DFT results

Within r2SCAN+rVV10, a surface Ge atom (bonded to 3 Ge, and to Cl of the adsorbate; 0.6 Å below the adsorbate-free surface's top heavy atom; one of 2 alike) beside the adsorbed product of the step HfCl4 → HfCl3* + Cl* on pristine p(2×2)-reconstructed Ge(100) with buckled dimers (surface coverage 0.78 nm⁻²) (remark: the product may have lower forms) is found to have a shortest bond length Ge-Ge of 2.46 Å, a longest bond length Ge-Ge of 2.52 Å and a bond length Ge-Cl (to the adsorbate) of 2.20 Å.